Simulation summary

- reaction Ru(C2H5)Cp(CO)2* → Ru(C2H4)Cp(CO)2* + H* on Ru(0001) precovered with 7.5 NH per nm², A = 1.59 nm²: harmonic transition-state theory on RPBE//rev-vdW-DF2 (remark: may be too fast, as any rise to the separated fragments isn't counted) log10 of the probability of reaction per impinging gas molecule at 300 °C, provided the layer does not block it -27.9
- the reaction MoOCl4* → MoOCl3* + Cl* on Mo(110) precovered with 6.2 O per nm², 1.12 nm² cell: harmonic transition-state theory on r2SCAN+rVV10//rev-vdW-DF2 (remark: the same calculation in rev-vdW-DF2 missed its lab check on clean surfaces' barriers; no saddle, as the path falls straight to the products; may be too fast, as any rise to the separated fragments isn't counted) log10 of the probability of reaction per impinging gas molecule at 300 °C, provided the layer does not block it 0.0
- dissociation of adsorbed CH3OH into adsorbed CH3O and H on CH2CHCH2-precovered Rh(111) (3.0 CH2CHCH2 per nm²), A = 1.01 nm²: harmonic transition-state theory on rev-vdW-DF2 (remark: this method missed its lab check on clean surfaces' barriers; any barrier to entering the layer is left out) log10 of the probability of reaction per impinging gas molecule at 300 °C, provided the layer does not block it -3.7